At the r2SCAN+rVV10 level, HfO<sub>2</sub> (polar orthorhombic Pca2₁) doped with In on 6.25% of the cation sublattice and charge-balanced by vacancies on 1.56% of O sites (clamped to the polar phase's (111) plane at +2% biaxial strain, in its own lowest orientation, one quasi-random Hf30In2O63 cell) (remark: not checked against measurements) shows a shortest edge of the pseudocubic cell of 5.069 Å, a middle edge of the pseudocubic cell of 5.088 Å and a longest edge of the pseudocubic cell of 5.286 Å.
According to r2SCAN+rVV10, ZrO<sub>2</sub> with the monoclinic P21/c structure and dual cation substitution by Sr (6.25%) and Ta (12.5%) (stress-free, one quasi-random Zr26Ta4Sr2O64 cell) (remark: not checked against measurements) has a shortest edge of the pseudocubic cell of 5.144 Å, a middle edge of the pseudocubic cell of 5.238 Å and a longest edge of the pseudocubic cell of 5.285 Å.
According to r2SCAN+rVV10, La/V co-doped orthorhombic Pbcn HfO<sub>2</sub> with 6.25% La and 6.25% V on the cation sites (stress-free, one quasi-random Hf28La2V2O64 cell) (remark: not checked against measurements) has a shortest edge of the pseudocubic cell of 4.952 Å, a middle edge of the pseudocubic cell of 5.181 Å and a longest edge of the pseudocubic cell of 5.671 Å.
According to DFT-LDA, tetragonal (P42/nmc) Hf0.5Zr0.5O2 with Ta on 12.5% of the cation sites and N on 6.25% of the anion sites (stress-free, one quasi-random Hf14Zr14Ta4O60N4 cell) (remark: not checked against measurements) has a shortest edge of the pseudocubic cell of 5.005 Å, a middle edge of the pseudocubic cell of 5.033 Å and a longest edge of the pseudocubic cell of 5.121 Å.